Within r2SCAN+U, Tl2Ni(SO4)2·6H2O [P2_1/c, #14] is found to have a rms displacement along one axis at 298 K (Tl) of 0.179 Å, a rms displacement along one axis at 298 K (Ni) of 0.125 Å, a rms displacement along one axis at 298 K (H) of 0.190 Å, a rms displacement along one axis at 298 K (S) of 0.134 Å and a rms displacement along one axis at 298 K (O) of 0.165 Å.